CaCo₂Si₂N (I4/mmm) by MS-PBEl -> formation energy per atom -0.64 eV atom⁻¹
Ba₄SbCl₅ (Immm) by r2SCAN+D3(BJ)-ATM -> formation energy per atom -2.54 eV atom⁻¹
Cs₂Ba₂AsSb (P4mm) by TM -> formation energy per atom -0.78 eV atom⁻¹
Sr₃PbS₄ (Pm3̄m) by PET-OMAD-S (machine-learned potential) -> formation energy per atom -1.80 eV atom⁻¹
Ba₄SbP (Cmcm) by DFT (PBEsol) -> formation energy per atom -0.83 eV atom⁻¹
K₂ZrTaO₆ (Fm3̄m) by SevenNet-l3i5 (machine-learned potential) -> formation energy per atom -2.55 eV atom⁻¹
Au₂AlGaS₄ (I4̄) by OFR2 -> formation energy per atom -0.53 eV atom⁻¹
MgHg2Zn5S8 (P3m1) by r2SCAN meta-GGA -> formation energy per atom -0.86 eV atom⁻¹